Simulation summary

Within PET-MAD-S 1.6 (machine-learned potential), Be (P6_3/mmc) ((0001) in-plane biaxial strain of -0.8%) is found to have a lowest optical phonon frequency at Γ (imaginary shown as negative) of 466.1 cm-1.

Within LDA, GaInPSb (P3m1) (+2.4% biaxial strain parallel to (0001), zero out-of-plane strain) is found to have a lowest optical phonon frequency at Γ (imaginary shown as negative) of 45.41 cm-1.

Within PET-OMAD-S (machine-learned potential), RbPbI2Br (P4/mmm) (at 1 GPa) is found to have a lowest optical phonon frequency at Γ (imaginary shown as negative) of -30.41 cm-1.

AlN (F-43m) (+2.25% biaxial strain parallel to (111), zero out-of-plane strain) was studied in PBEsol, where its lowest optical phonon frequency at Γ (imaginary shown as negative) equals 603.5 cm-1, its average high-frequency dielectric constant equals 4.735, its polarization-averaged long-wavelength refractive index equals 2.176 and its optical birefringence (extraordinary minus ordinary) equals -0.018. Experimentally, unstrained AlN (wurtzite, P63mc) has a refractive index of 2.15 (300 K, infrared). Experimentally, unstrained AlN (zinc blende, F-43m) has an electronic permittivity of 4.2.

fluorite-type CoSi2 was studied in optB88-vdW, where its lowest optical phonon frequency at Γ (imaginary shown as negative) equals 314.4 cm-1.

Within PET-MAD-S 1.6 (machine-learned potential), ordered PbSe0.125Te0.875 (C2/m) is found to have a lowest optical phonon frequency at Γ (imaginary shown as negative) of 22.06 cm-1.

Within SevenNet-l3i5 (machine-learned potential), TlCr3Te3 (P6_3/m) is found to have a lowest optical phonon frequency at Γ (imaginary shown as negative) of 15.17 cm-1.

CaTe3 (P4/mmm) was studied in SevenNet-0 (machine-learned potential), where its lowest optical phonon frequency at Γ (imaginary shown as negative) equals -66.25 cm-1.

L12 MgAg3 (Pm-3m) (+1% biaxial strain in the (001) plane) was studied in optB88-vdW, where its lowest optical phonon frequency at Γ (imaginary shown as negative) equals 97.45 cm-1.

Within Tersoff (force field), GeSi7 (Amm2) (at 6 GPa) is found to have a lowest optical phonon frequency at Γ (imaginary shown as negative) of 134.7 cm-1.

Within PET-OMat-S+D3(BJ) (machine-learned potential), ordered W0.5Mo0.5Se2 (P-6m2) is found to have a lowest optical phonon frequency at Γ (imaginary shown as negative) of 23.81 cm-1.

AgNi (P6_3/mmc) was studied in MACE-MPA-0 (machine-learned potential), where its lowest optical phonon frequency at Γ (imaginary shown as negative) equals 54.19 cm-1.

ordered Mg0.5Zn0.5O (P3m1) (+3% biaxial strain parallel to (0001), zero out-of-plane strain) was studied in LDA, where its lowest optical phonon frequency at Γ (imaginary shown as negative) equals 140.6 cm-1, its average high-frequency dielectric constant equals 3.871 and its polarization-averaged long-wavelength refractive index equals 1.968.

ordered ScCl1.5Br1.5 (Pm) was studied in PET-MAD-S 1.6 (machine-learned potential), where its lowest optical phonon frequency at Γ (imaginary shown as negative) equals 43.84 cm-1.

Within PET-MAD-S 1.6 (machine-learned potential), ZnCu2 (I4/mmm) (+1% biaxial strain in the (001) plane) is found to have a lowest optical phonon frequency at Γ (imaginary shown as negative) of 191.8 cm-1.

Within PBE, HfZrO4 (Cmmm) (+3% uniaxial strain along [001]) is found to have a lowest optical phonon frequency at Γ (imaginary shown as negative) of 96.55 cm-1, an average high-frequency dielectric constant of 4.928 and a polarization-averaged long-wavelength refractive index of 2.220.